DFT results

Compound & Symmetry & System & Theory & Remark & Result \\
\hline
gas-phase dissociative electron attachment e⁻ + Si(GeH3)(OMe)3 → Si(GeH3)(OMe)2⁻ + OCH3 & - & - & PBE0-D3(BJ)//ωB97X-D3(BJ) & not checked against measurements & thermodynamic threshold (T = 0 K) 3.19 eV \\
pristine copper (111) surface & - & one impact of a neutral 75 eV Ar atom, 0° off normal, aimed 0.1 Å from the uppermost Cu, initial line of flight 0.10 Å from top Cu and 1.36 Å from Cu at depth 2.1 Å, T_sub = 0 K, depth w.r.t. the uppermost host atom (+ below, − above) & r2SCAN molecular dynamics & the pseudopotentials make the closest collision's repulsion too high; one trajectory, not a mean & potential energy change at 24.4 fs 9.21 eV; potential energy change at 35.3 fs 16.74 eV; potential energy change at 46.5 fs 21.78 eV; potential energy change at 58.3 fs 23.92 eV; potential energy change at 69 fs 28.69 eV; potential energy change at 80 fs 31.67 eV \\
α-quartz SiO2 & P3221 & Al on Si's site next to As on Si's site, charge 0, C1 symmetry & HSE06 at r2SCAN's lattice & - & mean Al–O distance (defect Al to 3 O neighbours) 1.713 Å \\
gas-phase dissociation GaMe2(tBu)⁺ → GaMe(tBu)⁺ + CH3 & - & - & ωB97M-V//ωB97X-D3(BJ) & not checked against measurements & ΔE_diss(0 K) 1.42 eV \\
amorphous indium gallium oxide with an atomic In:Ga ratio of 2:1 & - & Ga atom (neighbours O at 1.83, 1.93, 2.03 and 2.11 Å; H at 1.62 Å; nearest metal In at 3.10 Å; 1.62 Å from the defect) at an O vacancy holding two H (charge 0; as two H on metals; the missing O was bonded to 3 In and 1 Ga; nearest metals Ga at 1.9 Å, In at 2.2 Å, In at 2.3 Å, In at 2.5 Å and In at 3.4 Å) & r2SCAN meta-GGA & not checked against measurements; a learned potential made the glass; with the core hole its sign may differ & Ga 1s XPS binding energy shift (initial-state approximation) referenced to the mean of all Ga sites in the defect-free film -0.01 eV; defect-induced initial-state shift in the Ga 1s binding energy of the same atom 0.06 eV \\
ZrAl3 & No. 221 & Zr-on-Al antisite & r2SCAN + defect scattering theory & not checked against measurements & Δρ0/c in the dilute limit 18.4 μΩ cm per at.% \\
aqueous cleavage of the Ge-Ge bond of GeH2(GeH3)-GeH3 (a cluster model of germanium) by two HF & - & direct mechanism with no adduct intermediate, 3 additional explicit waters, preformed etchant complex at 1 mol/L & r2SCAN-D4/SMD//B3LYP-D4 & this method missed its lab check; ωB97M-V's barriers for Ge and SiGe are far above those from measured etch rates & largest free energy barrier at 25 °C measured from the reactants or any preceding minimum 158.9 kJ/mol; decadic logarithm of the Eyring–Polanyi rate per bond in s⁻¹ at 25 °C with the pre-formed etchant complex at 1 mol dm⁻³ -15.0 \\
short-circuited NiSi2(001)/wz-AlN(0001)/NiSi2(001) heterostructure with each electrode terminated by its Ni plane & - & 8 cation layers thick, fluorite-structure NiSi2 strained to match the film, single domain with abrupt interfaces & PBEsol with a finer k-mesh on r2SCAN+rVV10 geometries & the same calculation in HSE06 missed its lab check; an electrode reconstructed & n-type Schottky barrier with polarisation pointing away from the interface 2.44 eV; Φn (P pointing toward the interface) 1.74 eV; hole injection barrier at the electrode from which the polarization points away 1.76 eV; φBp at the interface where P points from the film into the electrode 2.46 eV \\